DFT results

Q: What does GGA-PBE give for TlErS2 (R-3m) (remark: 4f levels left out)?
A: The calculated E<sub>gap</sub> is 1.41 eV.

Task: estimate the r²SCAN result for CaMn2B6 (Immm).
Answer: formation enthalpy -0.46 eV/atom